## Ca2TiSnO6 (No. 25), at 4 GPa
DFT (PBEsol) results
longest O bond length in the first coordination shell: 2.067 Å
volumetric strain: -2.986 %